Simulation summary

| Formula | Symmetry | Case | Functional | Result |
|---|---|---|---|---|
| BaMgGa3 | I-4m2 | - | r2SCAN+rVV10 | formation energy -0.5 eV atom⁻¹ |
| ZnTeO4 | P2/c | +3.6% (010) biaxial strain | DD-PBE0+SOC | theoretical min. direct gap 3.215 eV |